Calculated properties

Calculations on the (0001) surface of CaSnIrO6 [P-31c] (ending in half a plane of Ca over 3 O) with r2SCAN meta-GGA yield an outward relaxation of surface Ca atoms relative to the slab center of -0.53 Å. With r2SCAN meta-GGA, we obtain for a (001) slab of orthorhombic TiCuGe [Pnma] (Cu-terminated, with Ge beneath) an outward relaxation of surface Cu atoms relative to the slab center of -0.09 Å.